{"compound": "LiPt2Sn", "space_group": "P63/mmc", "system": "(10-10) surface, 7.8 Å film", "method": "DFT (PBE)", "avg. NN distance rNN [Å]": 2.667, "slab thickness between the outermost nuclei [Å]": 6.171, "minimum interatomic distance [Å]": 2.589}
{"compound": "trigonal Te(0001) surface", "space_group": "P3_121", "system": "t_film = 11.9 Å", "experimental value": "Te (A8, P3121): work function = 4.76 eV (photoelectric)", "method": "DFT (r2SCAN)", "workfunction [eV]": 5.54}
{"compound": "orthorhombic CuCoCr(110) surface", "space_group": "Imm2", "system": "t_film = 10.1 Å", "method": "DFT (PBE)", "remark": "doubtful", "workfunction [eV]": 4.91}
{"compound": "cubic BiIn(110) surface", "space_group": "F-43m", "system": "t_film = 4.8 Å", "method": "RPBE", "remark": "doubtful: it includes the strain energy of another functional's geometry", "surface energy γ [J m⁻²]": 0.13}
{"compound": "antifluorite SnMg2(111) surface", "system": "t_film = 11.8 Å", "method": "DFT (PBE)", "CBM depth below vacuum [eV]": 3.28}
{"compound": "monoclinic ordered Sn0.5Si0.5O2(010) surface", "space_group": "Pc", "system": "t_film = 5.3 Å", "method": "SevenNet-0 (machine-learned potential)", "surface energy γ [J m⁻²]": 0.55}
{"compound": "cubic Fe(110) surface", "space_group": "Im-3m", "system": "t_film = 13.6 Å", "method": "WC", "net magnetic moment μ [μB per atom]": 2.08}
{"compound": "orthorhombic NaKTe", "space_group": "Pnma", "system": "neutral Te vacancy defect, 24 atoms/cell", "method": "HSE06@PBE", "computed maximum gap around the Fermi energy [eV]": 1.526, "computed occupied-unoccupied gap [eV]": 0.913}
{"compound": "trigonal ordered Ge0.5SiSn0.5C", "space_group": "P3m1", "method": "DFT (PBE)", "density of electronic states g(E) within roughly 0.2 eV on either side of the Fermi level [states/eV per atom]": 0.168}
{"compound": "Cs2AgAuI3Cl3", "space_group": "Fmm2", "method": "MACE-MPA-0+D3(BJ) (machine-learned potential)", "frequency of the highest optical mode at Γ in the computed cell [1/cm]": 297.7}
{"compound": "rhombohedral ordered Ge0.5Si2.5N4", "space_group": "R-3m", "method": "optB86b-vdW", "computed maximum gap around the Fermi energy [eV]": 2.471, "computed occupied-unoccupied gap [eV]": 2.471}
{"compound": "hexagonal ordered InGa0.5Al0.5O3", "space_group": "P-6m2", "system": "neutral Ga-on-In antisite, relative to the pure elements, supercell of 30 atoms", "method": "RPBE", "remark": "doubtful: it includes the strain energy of another functional's geometry", "ΔEf [eV]": -1.00}
{"compound": "monoclinic AlInO3", "space_group": "C2/m", "method": "MACE-MPA-0 (machine-learned potential)", "K0 [GPa]": 141}
{"compound": "orthorhombic FeSb2(001) surface", "space_group": "Pnnm", "system": "t_film = 6.2 Å", "method": "DFT (LDA)", "remark": "doubtful", "surface energy γ [J m⁻²]": 1.42}
{"compound": "MgCdTe2", "space_group": "P-4m2", "system": "Li substituting for Mg, 1 in 8", "method": "DFT (PBE)", "remark": "doubtful: it includes the strain energy of another functional's geometry", "substitutional energy [eV]": 0.97}
{"compound": "rhombohedral ordered Ga0.5Al0.5Sb0.25As0.75", "space_group": "R3m", "method": "DFT (PBEsol)", "me* [m_e]": 0.04}
{"compound": "cubic TlAgTiMg(110) surface", "space_group": "F-43m", "system": "t_film = 9.6 Å", "method": "DFT (PBE)", "workfunction [eV]": 4.09}
{"compound": "trigonal In6SbAs2P3(10-10) surface", "space_group": "P31m", "system": "t_film = 13.0 Å", "method": "DFT (PBE)", "surface energy γ [J m⁻²]": 0.40}
{"compound": "orthorhombic BiBaO2Cl(100) surface", "space_group": "Cmcm", "system": "t_film = 11.6 Å", "method": "PBEsol+D3(BJ)", "CBM depth below vacuum [eV]": 4.13}
{"compound": "orthorhombic Sb2Se3", "space_group": "Pnma", "system": "atomically thin sheet, 2 monolayers", "method": "PBE+D3(BJ)", "cleavage energy [J m⁻²]": 0.55}
{"compound": "SnPtSe4", "space_group": "P-3m1", "system": "Cl substituting for Se (next to 3 Sn), 1 in 16", "method": "PBE+D3(BJ)", "lattice parameter a [Å]": 3.812, "c lattice constant [Å]": 10.87, "doped-site bond distance d_avg, averaged over the 3 nearest neighbours [Å]": 2.799, "change in cell volume per atom [%]": 1.203}
{"compound": "GeAsSe", "space_group": "Pnna", "system": "sheet, 3 layers", "method": "revPBE+D3(BJ)", "ionization energy [eV]": 5.49}
{"compound": "monoclinic ordered Al0.5Ga0.5As", "space_group": "Cm", "method": "DFT (PBEsol)", "harmonic average of the effective mass of holes over crystal directions [m_e]": 0.152}
{"compound": "orthorhombic CdCaF4", "space_group": "Pmmn", "method": "DFT (PBE)", "lattice parameter a [Å]": 3.880, "lattice constant b [Å]": 5.495, "c lattice constant [Å]": 7.782}
{"compound": "trigonal NbHfS4", "space_group": "P-3m1", "method": "DFT (PBE)", "density of electronic states g(E) within roughly 0.4 eV on either side of the Fermi level [states/eV per atom]": 0.338}
{"compound": "rhombohedral ordered Ga0.8Al0.2As", "space_group": "R3m", "system": "Sn replacing Ga (site 4 of 4), substitution level 1/16", "method": "DFT (LDA)", "remark": "doubtful: it includes the strain energy of another functional's geometry", "substitutional energy [eV]": 1.26}
{"compound": "WVS3Se", "space_group": "P3m1", "system": "Cl substituting for Se, 11.1% Cl", "method": "HSE03", "cell spin magnetic moment [Bohr magnetons]": 7.949, "highest spin moment of any atom [Bohr magnetons]": 1.021}
{"compound": "cubic Mg3Sb2P4", "space_group": "P-43m", "method": "DFT (PBE)", "ΔEf [eV/atom]": -0.13}
{"compound": "monoclinic BaSe2(010) surface", "space_group": "C2/c", "system": "t_film = 7.2 Å", "method": "HSE06@PBE", "computed Eg^dir [eV]": 1.665}
{"compound": "monoclinic Fe2TeSO8F2", "space_group": "C2", "method": "DFT (PBEsol)", "remark": "not the ground state; doubtful", "me* [m_e]": 2.94}
{"compound": "AlN", "space_group": "F-43m", "system": "(110) surface, 13.9 Å film", "experimental value": "AlN (P63mc): ionisation energy = 9.5 eV (air-exposed epitaxial film, unchanged after sputter and anneal, synchrotron ARUPS)", "method": "DFT (PBE)", "ionization energy [eV]": 5.61}
{"compound": "Ga3Al2P4As", "space_group": "Cm", "system": "(010) surface, 3.9 Å film", "method": "DFT (PBE)", "remark": "doubtful: it includes the strain energy of another functional's geometry", "surface energy γ [J m⁻²]": 0.63}